DFT results

## CoNi3Pt2(10-10) in P-3m1, film thickness 6.8 Å
r2SCAN results
net spin moment: 0.9 μB per atom

## Hf2IrSi2 in C2/m, Al-for-Si substitution (Al(Si)), 1 out of 12
SOGGA results
remark: doubtful: it includes the strain energy of another functional's geometry
substitution energy: 1.0 eV

## Ag8Al(001) in I4/mmm, film thickness 8.1 Å
optB88-vdW results
remark: doubtful: the k-mesh, or the interpolation on it, may be too coarse
mean density of states in a window of roughly ±0.2 eV centred on EF: 0.362 states/eV per atom

## Ba2F5 in Ibam, S-for-F substitution (S(F)) (site 2 of 3), 1 out of 20
SevenNet-l3i5 (machine-learned potential) results
substitution energy: -2.7 eV

## WMo3Se4Te4 in Cm
HSE06+D3 results
a-axis lattice constant: 13.68 Å
b-axis length: 3.378 Å
cell parameter along the c axis: 11.70 Å
density ρ: 8.049 g cm⁻³
mean distance to the closest neighbouring atom: 2.575 Å
conventional unit cell angle β: 98.18 °

## BiGaZr6 in Pm-3, Y-for-Zr substitution (Y(Zr)), 1 out of 24
PBEsol results
substitution energy: 0.3 eV

## Sc4AgZn5 in P4/mmm, neutral Zn vacancy (site 2 of 3), 40-atom cell
PBEsol results
mean density of states in a window of roughly ±0.4 eV centred on EF: 0.766 states/eV per atom

## C4NbTa4Ti3 in P3m1, W-for-Nb substitution (W(Nb)), 1 out of 4
MACE-MPA-0 (machine-learned potential) results
substitution energy: 0.8 eV

## CGeLaSiTa2 in P4mm
r2SCAN-L results
remark: doubtful: it includes the strain energy of another functional's geometry
mixing enthalpy with respect to P4/mmm LaTa2Si2C and P4/mmm LaTa2Ge2C: -3.294 meV per atom

## Ti3TaMo8 in Immm, (001) surface, 14.3 Å film
SG4 results
surface energy σ: 4.0 J m⁻²

## C3TaTiV in P3m1, neutral C vacancy (Vac(C)) (next to 3 Ta and 3 Ti), periodic cell with 24 atoms
HSE06 results
mean density of states in a window of roughly ±0.4 eV centred on EF: 0.302 states/eV per atom

## As2Ga3P, (010) film, film thickness ca. 10 Å, Miller–Bravais indices {10-10} in the underlying hexagonal lattice
HSEsol results
EA: 3.7 eV

## BiCa2OSbSr2(100) in I4mm, film thickness 4.8 Å
r2SCAN results
surface energy σ: 0.8 J m⁻²

## AsBeGeP in Cc, Sb-for-P substitution (Sb(P)), 1 out of 8
r2SCAN results
substitution energy: 1.1 eV

## CdHgSe3Zn in P3m1, neutral Hg vacancy (V(Hg)) (site 1 of 2), relative to the pure elements, supercell of 36 atoms
LDA results
E_form: 1.9 eV

## BrClSr in P4/nmm, neutral Br self-interstitial (Br(i)), relative to the pure elements, supercell of 24 atoms
PET-OMat-S (machine-learned potential) results
E_form: 1.3 eV